Computed values

Compound  Space group  Case  Method  Remark  Result
non-crystalline Ga-Zn oxide of metal composition Ga:Zn = 5:1  -  O atom (neighbours Ga at 1.84 Å (which has 4 O), Ga at 1.86 Å (4 O), Ga at 2.16 Å (5 O), Zn at 2.29 Å (5 O)), quenched, defect-free, sample ID 2, 1 eV broadening applied, energy calibrant: measured ZnO peak  r²SCAN with a full core hole  such values missed their lab check; a learned potential made the glass  leading-edge position of the O K-edge XAS at σ_abs = 0.25 Mb 532.91 eV; O K-edge absorption centroid position in the 528–548 eV window 538.53 eV; energy of the 1st of 2 peaks in the oxygen K-edge X-ray absorption spectrum 534.8 eV; position of the 2nd of 2 oxygen K-edge absorption peaks 541.3 eV
monoclinic Ga2O3  -  (H_i–Fe_Ga) defect complex, most stable geometry for each charge state  HSE06 hybrid DFT  the pair may not be bound; the supercell may bias an open shell's anisotropy; not checked against measurements  strain derivative of the defect formation energy, dE_f/dε, for biaxial tension in the (001) plane, q = +2, EF at the VBM -21 meV/%; linear coefficient of E_f(ε) for uniaxial stress in the [100] direction, ε > 0 in tension, charge state +2, εF at the VBM -36 meV/%
intermediate complex in the ligand exchange B(CH2CH3)2(CH3) + Zn(C2H5)2 → B(CH2CH3)3 + Zn(C2H5)(CH3) in the gas phase  -  singlet, with both the reactant and the product bonds  PW6B95-D3(BJ)//ωB97X-D3(BJ)  not checked against measurements  298 K enthalpy referenced to the isolated reactants -3.2 kJ mol⁻¹
Mo-doped Zn2SnO4 (P4122), 12.5% Mo_Zn, 3.1×10²¹ cm⁻³  -  neutral dopant in a periodic supercell, site coordinated by 6 O, undoped r2SCAN lattice parameters, without SOC  HSE06 on r²SCAN geometries  not checked against measurements  calculated bandgap of the undoped material 3.228 eV
reaction SiF3(SiH(SiH3)2) + H2O2 ⟶ SiF3(OSiH(SiH3)2) + H2O (aqueous)  -  1 M undissociated species in pure water, implicit solvent only  r²SCAN-D4/SMD//B3LYP-D4  checked against only a few measurements  G(products) − G(reactants) at 25 °C -502.1 kJ mol⁻¹
reaction Ir(MeCp)(cod)* → Ir(MeCp)* + cod* on Ir(111) precovered with 7.4 O per nm²  -  1.61 nm² cell, cod: 1,5-cyclooctadiene  r²SCAN+rVV10//rev-vdW-DF2  the same calculation in rev-vdW-DF2 missed its lab check on clean surfaces' barriers; DFT didn't follow the whole path  saddle-point energy with respect to the gaseous reactant 0.39 eV
monoclinic ZrO2  P21/c  Ga on Zr's site next to Ta on Zr's site, in its lowest form at each charge  r2SCAN meta-GGA  not checked against measurements  relaxation volume in charge state 0 -6.0 Å^3; slope of the defect formation energy versus biaxial strain in the (001) plane (tensile positive) for charge state 0 215 meV/%; formation energy change per unit tensile strain under [100] uniaxial stress, defect charge 0 39 meV/%
non-crystalline In-Ga oxide of metal composition In:Ga = 1:1  -  Ga atom (with a share of the trapped electrons; neighbours O at 1.91, 1.93 and 1.98 Å; nearest metal Ga at 2.45 Å; 2.26 Å from the defect) at an O vacancy holding one H (charge -1; as H on metal; the missing O was bonded to 2 In and 2 Ga; nearest metals Ga at 2.3 Å, In at 2.3 Å, Ga at 2.5 Å, In at 2.7 Å and Ga at 2.8 Å)  LAK ΔSCF on r²SCAN geometries  not checked against measurements; a learned potential made the glass; it may ionize in a larger cell; metals trap two of the electrons, and in HSE06 such forms are almost never as stable as charge +1; without the cell's charged background, about 0.2 eV higher per unit of positive charge  Ga 2p chemical shift in binding energy, referenced to the average of all Ga sites in the defect-free film -1.03 eV